First-principles data

Calculations on Mg2ZnO3 (space group P-3m1) (-2% uniaxial strain along [0001]) with SevenNet-0 (machine-learned potential) yield a mean atomic volume of 9.7 Å³/atom.